First-principles data

Crystal	Symmetry	System	Method	Result
Al<sub>2</sub>AuZr<sub>2</sub>	P4/mbm, no. 127	(100) facet, t<sub>film</sub> = 13.1 Å	WC	electronic density of states near the Fermi level (within about 0.2 eV) 0.595 states/eV per atom
ZnPt<sub>5</sub>Ta<sub>4</sub>	P4/mmm, no. 123	(101) facet, t<sub>film</sub> = 11.1 Å	GAM	electronic density of states near the Fermi level (within about 0.2 eV) 0.715 states/eV per atom
ZnCuRh<sub>2</sub>Sc<sub>4</sub>	R-3m, no. 166	(10-10) facet, t<sub>film</sub> = 5.3 Å	HSE06	electronic density of states near the Fermi level (within about 0.2 eV) 0.619 states/eV per atom
LaCoPdSb2	P4/nmm	(110) surface, 6.8 Å film	r2SCAN	electronic density of states near the Fermi level (within about 0.2 eV) 0.744 states/eV per atom
MoW<sub>4</sub>Ta<sub>3</sub>	P4/mmm, no. 123	(110) facet, t<sub>film</sub> = 11.3 Å	PBEsol	electronic density of states near the Fermi level (within about 0.2 eV) 0.688 states/eV per atom
ZnPt<sub>2</sub>SrGe	I-4m2, no. 119	(100) facet, t<sub>film</sub> = 4.3 Å	PBEsol	electronic density of states near the Fermi level (within about 0.2 eV) 0.480 states/eV per atom
Sn<sub>4</sub>CuCo	R-3m, no. 166	(11-20) facet, t<sub>film</sub> = 4.4 Å	HSE06	electronic density of states near the Fermi level (within about 0.2 eV) 0.432 states/eV per atom
Sn<sub>2</sub>AuPd<sub>8</sub>	C2/m, no. 12	(100) facet, t<sub>film</sub> = 13.3 Å	r2SCAN	electronic density of states near the Fermi level (within about 0.2 eV) 0.475 states/eV per atom
Au<sub>3</sub>Pt	Pmmm, no. 47	(110) facet, t<sub>film</sub> = 11.6 Å	r2SCAN+SOC	electronic density of states near the Fermi level (within about 0.2 eV) 0.392 states/eV per atom
Zn<sub>2</sub>BaSb<sub>2</sub>	-	(100) thin film, thickness t ≈ 13 Å (ordered-cell indices), Cd substitution at the outermost Zn sites	optB88-vdW	electronic density of states near the Fermi level (within about 0.2 eV) 0.446 states/eV per atom
Ta<sub>5</sub>S<sub>8</sub>	C2/m, no. 12	freestanding sheet, 1-layer slab	r2SCAN+D3(BJ)	electronic density of states near the Fermi level (within about 0.2 eV) 0.263 states/eV per atom
ZnRu<sub>2</sub>V	Fm-3m, no. 225	-	SOGGA	electronic density of states near the Fermi level (within about 0.2 eV) 0.911 states/eV per atom; average v<sub>F</sub> 3.172 10⁵ m/s